compound	space group	functional	result	observed
Mn3Fe2O8	C2/m	DFT (r2SCAN)	largest local moment 3.42 μ_B; μ_0M_s 0.00 T; E(lowest non-FM order) − E(FM) -241 meV per magnetic atom	-
Pd2MnSn	P4/mmm	DFT (PBE)	largest local moment 3.94 μ_B; μ_0M_s 0.00 T; Fermi-level spin polarization magnitude 0.0 %; E(lowest non-FM order) − E(FM) -19 meV per magnetic atom	Pd2MnSn (Fm-3m): ordered moment = 4.2 μB (for Mn); Pd2MnSn (L2_1, Fm-3m): saturation moment per atom = 1.06 μB